Computed values

At the rVV10 level, Ba3ZrTi2O9 (space group Cmm2) shows a calculated energy band gap of 2.14 eV.
At the DFT (PBE) level, Sc4InAlN6 (scandium indium aluminum nitride) (space group C2/m) shows a V/N of 11.3 A^3/atom.
At the MACE-MPA-0 (machine-learned potential) level, NbAl5 (space group R-3c) shows a K_0 of 129 GPa.
At the DFT (PBE) level, InAl2PAs2 (space group Imm2) (-1.2% biaxial strain in the (010) plane) shows a distance from P to its farthest first-shell neighbor of 2.554 Å and an out-of-plane strain ε_⊥ for the (010) orientation of 0.772 %.
At the MACE-MPA-0 (machine-learned potential) level, Ru2IrNi2Al5 (space group P4mm) (+0.75% biaxial strain in the (001) plane) shows an energy relative to the unstrained structure of 1.567 meV atom⁻¹ and a mean in-plane stress σ_∥ (positive = tensile) of 2.550 GPa.
At the GLLB-SC level, PbCdTe2 (lead cadmium telluride) (space group P3m1) (remark: doubtful) shows a directionally averaged hole effective mass (harmonic mean) of 0.519 m_0.
According to r2SCAN+rVV10, MoPtSe4 (molybdenum platinum selenide) (space group Cmmm) (remark: doubtful: it includes the strain energy of another functional's geometry) has a ΔH_f of -0.20 eV per atom.
At the PET-OMAD-S (machine-learned potential) level, W4Mo2Ir3Ag3 intermetallic (space group Pm) (-1% equibiaxial strain in (001)) shows a V/N of 15.0 A^3/atom.
According to rev-vdW-DF2, Ti2S3Se (space group P3m1) has a ΔH_f of -1.38 eV per atom.
According to PBE+U, Mn2BO3F (space group Pnma) has a length of lattice vector a of 9.832 Å, a b of 3.336 Å and a c lattice constant of 9.773 Å.
According to DFT (PBEsol), CaYAsS (space group P4/mmm) has a length of lattice vector a of 4.027 Å, a c lattice constant of 5.703 Å, a theoretical density of 4.237 g/cm³ and an average nearest-neighbor distance ⟨d_NN⟩ of 2.847 Å.
At the PBEsol+D3(BJ) level, MgZn6O7 (magnesium zinc oxide) (space group R3m) (+2% equibiaxial strain in (0001)) shows a calculated smallest direct gap of 0.958 eV.